Calculated properties

SrCuMnSe$_{3}$ (0 1 0) (space group P2$_{1}$/m, monoclinic), 5.9 Å thick
functional: PBEsol
average nearest-neighbor distance: 2.485 Å
film thickness (nucleus to nucleus): 4.744 Å
shortest interatomic contact: 2.319 Å

Pd$_{2}$AuSn$_{4}$ (1 1 0) (space group C2/m, monoclinic), 11.2 Å thick
functional: SG4
remark: doubtful: it includes the strain energy of another functional's geometry
E$_{surf}$: 0.79 J/m2